Computed values

Q: What does DFT (r2SCAN) give for the (10-11) facet of NiAs-type AlAs?
A: The surface formation energy is 0.5 J/m^2.

Task: estimate the DFT (r2SCAN) result for the (01-15) surface of W3C2O2 (space group R-3m).
Answer: surface formation energy 3.2 J/m^2